DFT results

amorphous SiO2 with a surface OH concentration of 4.1 × 10¹⁴ cm⁻², etch step (*O)2SiF(OH) + HF(g) + NH3(g) → (*O)SiF2(OH) + *OH + NH3(g) (HF breaking the Si-O back bond, with NH3 as the proton's relay), 1.45 nm² cell, Si site starting with one 1.59 Å bond to F and 1.59, 1.61 and 1.63 Å bonds to O | r²SCAN+rVV10 (remark: not checked against measurements; one patch of a glass that a learned potential made; one site of one small amorphous model; the reference surface relaxed to a lower form; the surface is metastable, as it has a lower form) | co-adsorption energy of both molecules before reaction (negative if bound): -1.60 eV | overall reaction energy, separated reactants to separated products: -0.42 eV | most favorable ΔE_r among the sites examined, with reactants and products both at infinite separation: -0.73 eV | reaction energy before product desorption, relative to the separated reactants: -1.23 eV
InGaZnO4 [P2/m, no. 10], complex formed by the oxygen vacancy and substitutional nitrogen on the oxygen site (V_O–N_O), Ga/Zn row ordering, q = -1, O site (neighbors: 2 Ga at 1.88–2.15 Å, 2 Zn at 1.97 Å) plus O site (neighbors: 2 Ga at 1.90 Å, 2 Zn at 1.99–2.34 Å) | DFT-r2SCAN (remark: such values missed their lab check) | initial-state O 1s core-level binding energy shift relative to the pristine crystal for an atom 3.5 Å from the defect center: -0.12 eV | initial-state O 1s core-level binding energy shift relative to the pristine crystal for an atom 4.0 Å from the defect center: -0.43 eV | initial-state O 1s core-level binding-energy shift relative to the perfect crystal (single atom 4.1 Å from the defect center, lower value of the 2 inequivalent sites at that distance): -0.46 eV | oxygen 1s initial-state chemical shift in binding energy, referenced to the perfect lattice and averaged over the 2 atoms in the higher-valued of 2 distinct sets lying 4.1 Å from the centre of the defect: -0.32 eV
a-HfO2 with an OH site density of 6.7 sites/nm², MoCl5 adsorbed on a full inhibitor layer of (dimethylamino)trimethylsilane (bound by SiMe3(NMe2) + H* → SiC3H9* + C2H7N; 2.5 per nm²), simulation cell cross-section 1.19 nm² | transition-state theory on optB88-vdW//r²SCAN+rVV10 (remark: not checked against measurements; one patch of a glass that a learned potential made; with estimated vibrations) | Arrhenius activation energy for molecular desorption (400 °C): 0.78 eV | log10 of the rate coefficient for molecular desorption in s⁻¹ at 250 °C: 9.0 | log10 of the rate coefficient for molecular desorption in s⁻¹ at 400 °C: 10.7 | log10 of the rate coefficient for molecular desorption in s⁻¹ at 550 °C: 11.8
the reaction Ru(cyclo[CH2CHCHCHCHCH])(cymene)* → Ru(cymene)* + cyclo[CH2CHCHCHCHCH]* on Ru(10-15), cymene: p-cymene | rev-vdW-DF2 (remark: this method missed its lab check) | reaction barrier measured from the adsorbed reactant: 0.38 eV
reaction Mo(N(CH3)2)4(g) + 16/3 O3(g) → Mo(s) + 8 CO2(g) + 12 H2(g) + 2 N2(g) | ωB97M-V with measured sublimation enthalpies (remark: this method missed its lab check) | reaction enthalpy at 298 K: -42.83 eV